[r²SCAN+rVV10] a free-standing (101) film of 6 cation layers cut from rutile (P42/mnm) GeO2, 2×1 cell, with 6 H2O taken up on each face per 46 Å² cell (remark: not checked against measurements): interlayer relaxation between cation layers 1 and 2 relative to the bulk (numbered from the surface, averaged over both faces) = 0.6 %, interlayer relaxation between cation layers 2 and 3 relative to the bulk (numbered from the surface, averaged over both faces) = -0.1 %, interlayer relaxation between cation layers 3 and 4 relative to the bulk (numbered from the surface, averaged over both faces) = 0.0 %
[r²SCAN+rVV10] freestanding (010)-oriented HfO2 thin film 2 cation layers thick, cut from the ferroelectric orthorhombic Pca2_1 phase, P ∥ c, 2 H2O(ads) per face, 26 Å² cell (remark: not checked against measurements): interlayer relaxation between cation layers 1 and 2 relative to the bulk (numbered from the surface, averaged over both faces) = -1.4 %
[r²SCAN+rVV10] free-standing (11-20) La2O3 slab (hexagonal, P-3m1) comprising 7 cation layers, 3.9 x 3.9 x 6.1 Å reference cell for hkl, uncovered surfaces (remark: this method missed its lab check): interlayer relaxation between cation layers 1 and 2 relative to the bulk (numbered from the surface, averaged over both faces) = -5.0 %, interlayer relaxation between cation layers 2 and 3 relative to the bulk (numbered from the surface, averaged over both faces) = 2.3 %, interlayer relaxation between cation layers 3 and 4 relative to the bulk (numbered from the surface, averaged over both faces) = -0.1 %
[r²SCAN+rVV10] freestanding (001)-oriented ZrO2 thin film 2 cation layers thick, cut from the ferroelectric orthorhombic Pca2_1 phase, P ∥ c, 2 H2O(ads) per face, 27 Å² cell (remark: not checked against measurements; it may have no barrier to the lower form; only metastable): interlayer relaxation between cation layers 1 and 2 relative to the bulk (numbered from the positive polar surface) = 2.3 %